Computed values

Task: estimate the DFT (r2SCAN) result for an ordered alloy formed by replacing 1 out of every 16 Mo atoms with S in Mo (Im3̄m) (neutral Mo15S cell of symmetry P4mm, in tension along [100], other stresses relaxed) (remark: the cell distorts with no load, and only one orientation of that was followed).
Answer: volume change (at 15% tensile strain) 7.1 %, volume change (at 17.5% tensile strain) 8.0 % and volume change (at 20% tensile strain) 8.6 %